{"compound": "ordered Mg0.5Cd0.5S0.5Se0.5", "space_group": "P3m1, No. 156", "system": "+1.2% (10-10) biaxial strain", "method": "PET-OMAD-S (machine-learned potential)", "mean atomic volume [A^3/atom]": 26}
{"compound": "CaBrCl", "space_group": "P2/m, No. 10", "system": "-2.4% (001) biaxial strain", "method": "MACE-MPA-0 (machine-learned potential)", "mean atomic volume [A^3/atom]": 31}
{"compound": "HgZn5Te6", "space_group": "Pm, No. 6", "method": "Stillinger-Weber (force field)", "mean atomic volume [A^3/atom]": 29}
{"compound": "PbMgSe2", "space_group": "R-3m", "method": "PBEsol", "mean atomic volume [A^3/atom]": 24}